| Compound | Space group | System | Method | Remark | Result |
|---|---|---|---|---|---|
| GaAlSe3 | Pnma | (001) surface | r²SCAN+rVV10 | - | surface energy 0.21 J/m² |
| Pr4O3I4 (013) | Pmm2, no. 25 | - | r²SCAN+rVV10 | may be polar | surface energy 0.44 J/m² |
| InNbO3 | R-3 | - | DD-r²SCANH with spin-orbit coupling | - | calculated band gap 1.36 eV |
| Ca2LaMg2Ge2O8(AsO4) | I4_1/acd, no. 142 | - | PBE0 | - | formation energy -2.53 eV per atom |